Simulation summary

Formula; Symmetry; System; Theory; Remark; ²⁷Al isotropic hyperfine coupling constant [MHz]; ²⁷Al anisotropic hyperfine constant b (A∥ = a + 2b) [MHz]
wurtzite AlN; P63mc; Ga on Al's site next to interstitial N, charge +1, spin 1, about Cs symmetry, nucleus: Al with 4 N at 1.85 to 1.90 Å, 1.9 Å from the atom with the most spin; DD-PBE0 on HSE06 geometries; the isotropic part lacks core polarization; 21.6; 4.31
corundum (Al₂O₃); -; point defect Agᵢ, charge +2, spin 1/2, about Ci symmetry, nucleus: Al with 6 O at 1.79 to 2.10 Å, 2.3 Å from the atom with the most spin, mean of 2 alike; DD-PBE0 on HSE06 geometries; the isotropic part lacks core polarization; -12.8; -0.34